Computed values

With r2SCAN+U, at the ground state's structure, we obtain for triclinic CaSi2O5 an estimated energy gap from the Eu²⁺ 5d level to the bottom of the conduction band of 0.00 eV.
With r2SCAN+U, at the ground state's structure, we obtain for Ba2Sr(BO3)2 in C2/m (site: Ba) an estimated energy gap from the Eu²⁺ 5d level to the bottom of the conduction band of 0.58 eV.
Calculations on Ca4LaO(BO3)3 in Cm with r2SCAN+U, at the ground state's structure yield an estimated energy gap from the Eu²⁺ 5d level to the bottom of the conduction band of 0.70 eV.